Simulation summary

When KPaPd2Sb2 (P-3m1) is calculated with r2SCAN+rVV10, the band centre from the valence band top (filled shells, Pd 4d) is -3.23 eV, the electrons per atom (filled shells, Sb 5s) is 1.5, the band centre from the valence band top (filled shells, Sb 5s) is -9.32 eV, the electrons per atom (filled shells, Sb 5p) is 3.7 and the band centre from the valence band top (filled shells, Sb 5p) is -2.43 eV. We ran DFT (r2SCAN) on Sc4GeAsSe2 (P2/m) and found that its interband ε2 (3 eV) is 9.4 and its interband ε2 (5 eV) is 8.6. When AcH2I (P-3m1) is calculated with r2SCAN+rVV10 shifted to the HSE06 gap, the onset of direct absorption at 1 per μm is 4.08 eV, the calculated onset above band gap is 0.57 eV, the onset of direct absorption at 10 per μm is 4.26 eV, the direct absorption at 589 nm is 0.00 per μm and the efficiency of an ideal solar cell 0.5 μm thick by direct absorption is 0.0 %. We ran r2SCAN+rVV10 on Y2Se3 (C2/m) and found that its elastic constant (C44) is 32.7 GPa, its elastic constant (C55) is 33.0 GPa, its elastic constant (C66) is 30.6 GPa, its elastic constant (C15) is -7.2 GPa, its elastic constant (C25) is 7.1 GPa and its elastic constant (C35) is 0.3 GPa.